Calculations on Sb impurity in cubic RhAl (Pm-3m) (rich limits set by the pure elements or spontaneous vacancies, ignoring other compounds) with r²SCAN (remark: this method missed its lab check; may not be converged with the cell's size; this route is in doubt) yield an activation energy for Rh-vacancy-mediated diffusion at equilibrium under Rh-rich conditions, referenced to the most stable site of 9.09 eV and an equilibrium E_a for Rh-vacancy-assisted diffusion from the ground-state site, Al-rich of 3.74 eV.